Simulation summary

* hydroxyl-terminated beta-Ga2O3 (010) surface carrying 5.8 OH/nm² at terminal sites and 5.8 OH/nm² at bridging sites, C atom (in C11H25HfN3; bonded to 3 H and N; C-N 1.47 Å) of reacted HfCp(NMe2)3 (turned into C11H25HfN3 (with H2 from the slab, on O)), adsorbate coverage of 0.73 per nm²: r2SCAN ΔSCF on r2SCAN+rVV10 geometries (remark: its lab check passed, but had no case like this; other products may be lower) EB(C 1s) (adsorbate-free surface E_vac = 0, calibrated to one experimental line) 291.72 eV
* F-covered AlN(0001), 3 F per 4 top-layer Al, etch step *AlF + HF(g) → *AlF-F + H (on 1 N) (HF splitting its H-F bond), at a site with one Al that starts bonded to F at 1.67, N at 1.91, N at 1.93 and N at 1.93 Å, 1.00 nm² cell: r2SCAN+rVV10 (remark: one edge is a state of the slab's back; the polar slab has an unscreened field) E_HOMO (slab, before reaction, vs. vacuum) -8.38 eV, LUMO level of the slab before the etch step (E_vac = 0) -4.91 eV
* α-AlF3(01-12) plus one AlF3 unit, reaction Al* + 3 F* + 2 Hdmae(g) → AlF(dmae)2(g) + 2 HF(g) (dmae = 2-dimethylaminoethoxide) at the added Al atom (originally bonded to 5 F), in-plane supercell area: 1.92 nm2: r2SCAN+rVV10 (remark: this method missed its lab check on which materials etch) ΔE_rxn per atom removed (overall reaction) 2.43 eV
* pristine TiN(100), W atom (in F4W; bonded to 4 F, and to N and 2 Ti of the surface) of the adsorbed product of the step WF5* → WF4* + F* (earlier: WF6 dissociates at its bond to F), adsorbate coverage of 0.86 per nm²: r2SCAN+rVV10 (remark: the product may have lower forms) shortest W–F bond length 2.00 angstrom, longest W–F bond 2.06 angstrom, W–N(surf) bond length 1.98 angstrom, W–Ti(surf) bond length 2.58 angstrom, height h above the top non-H atom of the adsorbate-free slab 1.8 angstrom
* amorphous In-Ga oxide (In:Ga = 1:1), O atom (bonded to 2 In and 1 Ga; 2.82 Å from the defect) at an O vacancy holding one H (charge -1; as H on metal; the missing O was bonded to 3 In and 1 Ga; nearest metals Ga at 1.7 Å, In at 2.0 Å, In at 2.4 Å, In at 2.7 Å and In at 2.9 Å): HSE06 on r2SCAN geometries (remark: such values missed their lab check; a learned potential made the glass; the structure isn't a minimum in HSE06; it may ionize in a larger cell; metals trap two of the electrons, and in HSE06 such forms are almost never as stable as charge +1) NQCC C_Q for ¹⁷O 5.30 MHz
* amorphous In-Ga-Zn-O (In:Ga:Zn = 2:3:1), O atom (bonded to 1 In and 2 Ga; to 1 In, 2 Ga and 1 Zn without the defect; 3.04 Å from the defect) at interstitial H (charge -1; as a hydroxyl; nearest metals Zn at 2.3 Å, Zn at 2.4 Å, In at 2.6 Å, Ga at 2.6 Å and Ga at 2.7 Å): LAK on r2SCAN geometries (remark: such values missed their lab check; a learned potential made the glass; metals trap two of the electrons, and in HSE06 such forms are almost never as stable as charge +1; includes a lasting rearrangement of the glass) NQCC C_Q for ¹⁷O 3.07 MHz
* O vacancy near the interface of an amorphous Al2O3 layer on a MoS2 monolayer, in a-Al2O3, 6.3 Å from interface 2, site bonded to 3 Al, EF at the monolayer MoS2 VBM, referenced to molecular O2: HISS (remark: one site in one model; includes a wider rearrangement of the stack; not converged with the cell's size; not checked against measurements) formation energy (q = 0) 5.66 eV
* wz-CdS (P6_3mc) with 2.78% Ga substitution on the Cd sublattice, 5.5×10²⁰ cm⁻³, ordered neutral dopants, r2SCAN+rVV10 lattice parameters of the pristine host, spin-orbit coupling neglected: HSE06 on r2SCAN geometries (remark: this method missed its lab check) εF − εv 3.053 eV, blue shift of the absorption edge 0.987 eV, electron conductivity effective mass 0.356 m0, unscreened Drude plasma energy 1.47 eV
* non-polar orthorhombic (Pbcn) HfO2 with Si on 6.25% of the cation sites and Ce on 6.25% of the cation sites, stress-free, one quasi-random Hf28Si2Ce2O64 cell: GGA-PBEsol (remark: not checked against measurements) relative energy (polar Pca2_1 phase = 0) 31.2 meV per formula unit
* Zn2SnO4 (P4122) with Zr on 6.25% of the Zn sites (1.5×10²¹ cm⁻³), periodic array of neutral dopants, site beside 6 O, at the undoped r2SCAN lattice, site symmetry 2, no spin-orbit coupling: HSE06 on r2SCAN geometries (remark: this method missed its lab check; another form is close in energy, and other methods may prefer it) calculated Eg(doped) − Eg(undoped), taken between host-like band edges -0.207 eV
* titanium-doped HfO2 in the polar Pca2_1 phase, Ti on 12.5% of cation sites, (111) thin film, in-plane biaxial strain -2%, one Hf28Ti4O64 quasirandom supercell, homogeneous ferroelectric switching with the path passing through the tetragonal polymorph: r2SCAN+rVV10 (remark: not checked against measurements; the tetragonal structure is distorted) ferroelectric switching barrier 55.7 meV per formula unit, end-point energy difference of the switching path (final minus initial) at fixed dopant arrangement -2.4 meV per formula unit, spontaneous polarization Ps (half the switched charge along c) 59.7 μC cm⁻², OOP spontaneous polarization 35.6 μC cm⁻²
* Al(CH3CH(CH2)CH3) adsorbed on Al-terminated Ni2Al3(10-11): rev-vdW-DF2 (remark: this method missed its lab check) formation energy w.r.t. Al(s) + CH4(g) + H2(g) 1.71 eV